Simulation summary

crystal  symmetry  system  theory  result
Sr2ZrGeO6  Ima2  -  DFT-r2SCAN  magnetic moment 0.0 μB/atom
LiVMoS4  Pmma  -  DFT-HSE06  computed direct band gap 1.63 eV; density 4.09 g/cm3; energy relative to competing phases 95 meV atom⁻¹
Sc3V11C12  R-3, rhombohedral  -  DFT-r2SCAN  density 5.22 g/cm3; energy relative to competing phases 45 meV atom⁻¹; atomisation energy per atom 6.57 eV atom⁻¹; D(EF) 0.36 per eV per atom
CaTi2O4  Cmcm  (130) surface  DFT-r2SCAN  r2SCAN energy change on adsorption of N2 without dissociation -0.93 eV
CsCl-type MgRh  -  -  r²SCAN+rVV10  heat of formation -0.4 eV atom⁻¹
WMoSe2S2  P-6m2  -  r²SCAN+rVV10  bulk modulus K 52 GPa
Nb2Ge  Pnnm, orthorhombic  -  DFT-r2SCAN  magnetic moment 0.0 μB/atom
Ba8Bi3SbSe2  C2, monoclinic  -  DFT-r2SCAN  computed direct band gap 1.18 eV
RuSbS  Pbca  -  DD-RSH-CAM with spin-orbit coupling  computed bandgap energy 1.3 eV
BaVF7  Pa-3, cubic  -  DFT-HSE06  computed bandgap energy 4.5 eV
ordered Hf0.5Ti0.5O2  Pca2_1, orthorhombic  interstitial hydrogen atom (H_i)  r²SCAN, against HSE06's band edges  position of the defect's donor level below E_CBM 0.70 eV; distance of the deepest charge transition level from the closer band edge 0.70 eV; acceptor charge transition level referenced to the VBM 4.23 eV; formation energy of interstitial H⁺ with the Fermi level at the valence band maximum (H2 gas reference) -2.14 eV
Lu2OsAl3  R-3m, rhombohedral  (20-25) surface  DFT-r2SCAN  specific surface energy 1.8 J/m2